{"formula": "Si dangling bond (backed by two O and one Ge) near the interface of SiO2 on Ge(001)", "case": "1.1 Å into the amorphous SiO2 from interface 2, total charge 0, reaction: Si• + HF → Si-F + H", "xc": "hybrid DFT (HSE06)", "remark": "one path at one site in one model; the released atom ends up bonded, not free; not checked against measurements", "energy of the initial state with respect to the neutral dangling bond plus free HF [eV]": -0.17, "energy of the transition state with respect to the neutral dangling bond plus free HF [eV]": 0.02, "E(separated products) − E(separated reactants) [eV]": -0.48}
{"formula": "dangling bond of Si3≡Si• type near the Si(001)/Si2N2O interface", "case": "1.0 Å into the Si from interface 2, total charge 0, reaction: Si• + HF → Si-F + H", "xc": "LC-ωPBE", "remark": "one path at one site in one model; the released atom ends up bonded, not free; an end point may not be fully relaxed; not checked against measurements", "energy of the initial state with respect to the neutral dangling bond plus free HF [eV]": 0.52, "energy of the reaction-path end point relative to the neutral dangling bond and HF at infinite separation [eV]": -0.06, "E(separated products) − E(separated reactants) [eV]": 0.43}